* intermetallic FeRu5Al6 in #71: DFT (r2SCAN) shear modulus 119 GPa, Young's modulus 298 GPa, Poisson ratio 0.25, density 7.52 g/cm³, hydrostatic bulk modulus 201 GPa, universal anisotropy index 0.12